Calculated properties

At the vdW-DF level, CoIrGeSi3 (Cm) shows a density of states within about 0.4 eV of the Fermi level of 0.343 states/eV per atom.

According to r2SCAN+rVV10, a neutral vanadium antisite on the lanthanum site in rhombohedral La$_{2}$MgO$_{6}$V (No. 148) (supercell of 30 atoms) has a net spin moment of the cell of 5 μB and a largest spin moment on one atom of 1.911 μB.

At the r2SCAN level, orthorhombic CsCuNpS$_{3}$ (No. 63) shows a largest spin moment on one atom of 3.167 μB.

According to HSE06, a neutral Y-on-Mg antisite in Mg3Y3PtCuZn (P3) (27-atom cell) has a density of states within about 0.4 eV of the Fermi level of 0.630 states/eV per atom.

At the PBEsol level, CaPtGa2 (Cmcm) shows a volume of 18.6 Å³ per atom.

At the PBEsol level, the (110) surface of VRhSb (F-43m) (8.5 Å film) shows a mean distance to the nearest neighbour of 2.493 Å, a distance between the film's outermost nuclei of 6.824 Å and a shortest distance between two atoms of 2.311 Å.

According to optB86b-vdW, substitutional manganese on the indium site (Mn$_{\mathrm{In}}$) in cubic InNi$_{3}$ (No. 221) (sublattice concentration 1/8) (remark: doubtful: it includes the strain energy of another functional's geometry) has a substitution energy of 0.11 eV.

At the r2SCAN level, trigonal CaF$_{6}$NaY (No. 143) shows a calculated widest gap near the Fermi level of 8.614 eV and a calculated gap between filled and empty levels of 8.614 eV.

At the r2SCAN level, a thin (100)-oriented layer of Ir$_{3}$Mg$_{2}$Zn$_{6}$ (~9 Å thick, indexed on the ordered crystal's axes, outermost Mg replaced by Cd) shows a work function of 4.23 eV.

According to HSE12s, the (100) surface of TaAuAl (P4/nmm) (8.5 Å film) has a calculated band gap of 0.00 eV.

According to PBEsol, a neutral Ni vacancy (site 1 of 3) in Y2Ni4Ge3Si (P-4m2) (30-atom cell, from the pure elements) has a formation energy of 1.33 eV.

At the HISS level, the (010) facet of orthorhombic Pd$_{5}$Sn (No. 65) (11.4 Å thin film) (remark: doubtful: it includes the strain energy of another functional's geometry) shows a surface energy of 1.42 J/m².